bare monoclinic-phase HfO2 (-111) substrate, C atom (bonded to O and Co; one of 5 alike) of intact adsorbed dicobalt hexacarbonyl tert-butylacetylene, coverage = 0.76/nm2 | r2SCAN on r2SCAN+rVV10 geometries (remark: at best metastable, as a reacted form is lower) | ground-state partial charge on C from Bader analysis 1.01 e | CLS_max − CLS_min for C 1s over like atoms (initial state) 0.50 eV
bare Pnma-NiSi(010) (shortest cell edge along b), C atom (bonded to 3 H and N; one of 2 alike) of intact adsorbed SiH3(NMe2), coverage = 0.89/nm2 | r2SCAN on r2SCAN+rVV10 geometries (remark: the thin slab distorts; the surface is metastable, as it has a lower form) | ground-state partial charge on C from Bader analysis 0.28 e | final-state Bader charge of C, including the core-hole charge -0.81 e | increase in the adsorbate's Bader electron population with the core hole (an overestimate of the charge transfer) 0.49 | CLS_max − CLS_min for C 1s over like atoms (initial state) 0.06 eV
bare (0001) β-Si3N4, C atom (bonded to 3 H and N; C-N 1.44 Å; one of 2 alike) of intact adsorbed Ti(NMe2)4, coverage = 0.67/nm2 | r2SCAN on r2SCAN+rVV10 geometries (remark: the surface is metastable, as it has a lower form; at best metastable, as a reacted form is lower) | ground-state partial charge on C from Bader analysis 0.43 e | final-state Bader charge of C, including the core-hole charge -0.72 e | increase in the adsorbate's Bader electron population with the core hole (an overestimate of the charge transfer) 0.25 | CLS_max − CLS_min for C 1s over like atoms (initial state) 0.46 eV
ZnO(10-10) (wurtzite, clean surface), C atom (in CHO2; bonded to H and 2 O) of reacted HCOOH (split into CHO2 (on Zn) and H (on O)), coverage = 0.75/nm2 | r2SCAN on r2SCAN+rVV10 geometries (remark: other products may be lower; less sure, as electrons probably drifted into a level that the hole pulls down) | final-state Bader charge of C, including the core-hole charge 0.48 e | increase in the adsorbate's Bader electron population with the core hole (an overestimate of the charge transfer) 0.42
trimethylsilylated α-cristobalite SiO2(101) (2.4 OSiMe3/nm², 2.4 OH/nm²), C atom (in a molecule with no bond to the surface; bonded to O and 2 C; one of 2 alike) of intact adsorbed 2,2,6,6-tetramethyl-3,5-heptanedione (enol), coverage = 0.61/nm2 | r2SCAN on r2SCAN+rVV10 geometries (remark: one of several forms of this termination) | ground-state partial charge on C from Bader analysis 0.64 e | final-state Bader charge of C, including the core-hole charge -0.48 e | increase in the adsorbate's Bader electron population with the core hole (an overestimate of the charge transfer) 0.07
OH-covered β-Ga2O3(010) (terminal hydroxyl density 5.8 nm⁻², bridging hydroxyl density 5.8 nm⁻²), C atom (in C2H6GaO; bonded to 2 H, C and Ga) of the adsorbed product of the step O-GaEt2* + H2O → O-GaEt(OH)* + C2H6 (earlier: GaEt3 binds at O-H and loses Et as C2H6), coverage = 0.73/nm2 | r2SCAN on r2SCAN+rVV10 geometries (remark: the product may have lower forms) | ground-state partial charge on C from Bader analysis -0.34 e | final-state Bader charge of C, including the core-hole charge -1.15 e | increase in the adsorbate's Bader electron population with the core hole (an overestimate of the charge transfer) 0.19
clean (111) surface of copper, C atom (in CH3; bonded to 3 H, and to 3 Cu of the surface) of the adsorbed product of the step InMe3 → InMe2* + Me*, coverage = 1.14/nm2 | r2SCAN on r2SCAN+rVV10 geometries (remark: the product may have lower forms) | ground-state partial charge on C from Bader analysis -0.47 e | final-state Bader charge of C, including the core-hole charge -1.20 e | increase in the adsorbate's Bader electron population with the core hole (an overestimate of the charge transfer) 0.67
bare α-Al2O3(0001), C atom (bonded to O and Co; C-O 1.17 Å, C-Co 1.74 Å; one of 2 alike) of intact adsorbed dicobalt hexacarbonyl tert-butylacetylene, coverage 0.73 per nm² | r2SCAN on r2SCAN+rVV10 geometries (remark: a bond of the surface opens) | ground-state partial charge on C from Bader analysis 0.96 e
GaN(10-10) (clean surface), C atom (bonded to O and Co) of intact adsorbed CoCp(CO)2, coverage = 1.01/nm2 | r2SCAN on r2SCAN+rVV10 geometries | ground-state partial charge on C from Bader analysis 0.86 e
F-covered AlN(0001) (3 F per 4 topmost Al), C atom (bonded to O and 2 C; one of 2 alike) of intact adsorbed acetylacetone (enol), coverage = 1.00/nm2 | r2SCAN on r2SCAN+rVV10 geometries (remark: the slab has an unscreened polarization field; a bond of the surface opens) | ground-state partial charge on C from Bader analysis 0.80 e
fluorinated anatase TiO2 (101), terminal F density 5.2 nm⁻², bridging F density 5.2 nm⁻², C atom (bonded to 2 O and C) of intact adsorbed acetic acid, coverage = 0.86/nm2 | r2SCAN on r2SCAN+rVV10 geometries | ground-state partial charge on C from Bader analysis 1.57 e
clean (111) surface of aluminum, C atom (in C12H10Co2O6; bonded to 3 H and C; one of 3 alike) of reacted dicobalt hexacarbonyl tert-butylacetylene (rearranged), coverage = 0.91/nm2 | r2SCAN on r2SCAN+rVV10 geometries (remark: other products may be lower) | ground-state partial charge on C from Bader analysis 0.02 e | CLS_max − CLS_min for C 1s over like atoms (initial state) 0.08 eV